Calculated properties

Compound & Symmetry & System & Functional & Remark & Result \\
\hline
cubic MoCo$_{3}$ & Pm-3m & - & r2SCAN meta-GGA & - & density of states within about 0.4 eV of the Fermi energy 0.749 states/eV per atom; spin polarisation near the Fermi level 14.90 %; Γ-point frequency of the computational cell's topmost phonon branch 282.7 cm^-1; largest atomic spin magnetic moment 0.528 Bohr magnetons \\
trigonal copper germanium telluride (Cu$_{2}$GeTe$_{3}$) & P31m & - & AM05 & - & density of states within about 0.4 eV of the Fermi energy 0.470 states/eV per atom \\
tetragonal Be$_{2}$SnPbSb$_{4}$ & I-4 & - & rev-vdW-DF2 & - & density of states within about 0.4 eV of the Fermi energy 0.145 states/eV per atom \\
tetragonal Ni$_{2}$PdSn & I4/mmm & in the unit cell of Ni$_{2}$AuSn & HSE06 hybrid DFT & - & density of states within about 0.4 eV of the Fermi energy 0.469 states/eV per atom \\
monoclinic BaNbP$_{2}$O$_{8}$ & C2/m & - & HSE06 hybrid DFT & doubtful: a missing or small moment may come from starting with too little spin, or none & density of states within about 0.4 eV of the Fermi energy 0.169 states/eV per atom \\
tetragonal Mg$_{4}$Nb$_{2}$Pd$_{3}$Au$_{3}$ & I4/mmm & - & DFT (PBEsol) & - & density of states within about 0.4 eV of the Fermi energy 0.502 states/eV per atom; G$_{H}$ 49.63 GPa; modulus of elasticity (Hill average) 131.6 GPa; Γ-point frequency of the computational cell's topmost phonon branch 329.1 cm^-1; isotropic Poisson ratio (VRH) 0.326; longitudinal sound velocity v$_{l}$ (polycrystalline) 4.353 km/s \\
orthorhombic Ba$_{4}$Zn$_{4}$SiGePb$_{2}$ & Imm2 & - & HSE06 hybrid DFT & - & density of states within about 0.4 eV of the Fermi energy 0.269 states/eV per atom; alloy formation enthalpy from the P-6m2 parent compounds Ba$_{2}$Zn$_{2}$SiPb and Ba$_{2}$Zn$_{2}$GePb -0.159 meV atom⁻¹ \\
orthorhombic La$_{4}$Zn$_{4}$AsP$_{3}$ & Imm2 & - & DFT-LDA & - & density of states within about 0.4 eV of the Fermi energy 0.413 states/eV per atom \\